Calculated properties

PBEsol gives SrCaCu2O4 in #123 a near-Fermi-level density of states (DOS, window half-width ≈ 0.2 eV) of 0.185 states/eV per atom.
SevenNet-0 (machine-learned potential) gives HfFe2 in #227 a formation energy of -0.42 eV/atom.
PBEsol gives a sheet of WMoS3Se (+1.6% uniaxial strain in its plane, at right angles to a shortest lattice vector) a hole effective mass (harmonic mean over directions) of 0.498 m_0, a strain energy of 2.881 meV per atom and a uniaxial membrane stress (negative in compression) of 2.046 N/m.
PBE+D3(BJ) predicts that TlGaSeTe in #187 (uniaxial strain ε = -1.5% along [1-100]) has a lattice constant a of 4.054 Å, a unit-cell parameter c of 16.55 Å, a density ρ of 6.717 g cm⁻³, a ⟨d_NN⟩ of 2.682 Å, a minimum distance from Se to its nearest neighbors of 2.556 Å and a distance from selenium to the furthest atom in its first coordination sphere of 2.574 Å.
PBE predicts that Al2CS in #160 (under biaxial strain of -3% in the (0001) plane, other dimensions fixed) (remark: without LO-TO splitting) has a highest-frequency Γ mode without LO–TO splitting of 739 cm⁻¹.
PBEsol gives NbSi3C2Ge2 in #156 an atomic volume of 14.3 Å3/atom.
r2SCAN gives SrCaSn2O6 in P4/mmm a formation energy of -2.39 eV/atom.
PET-OMAD-S+D3(BJ) (machine-learned potential) gives 3R-WS2 in R3m (-2.4% biaxial strain in the (0001) plane) a strain energy of 20.75 meV per atom and an average in-plane normal stress (+ tensile, − compressive) of -8.775 GPa.